Calculated properties

1. Al(N(CH3)2)(acac) adsorbed on Al/Ru-terminated RuAl(110), acac: acetylacetonate: rev-vdW-DF2 intra-adsorbate Al–N bond length 1.90 angstrom, intra-adsorbate C–N bond length 1.47 angstrom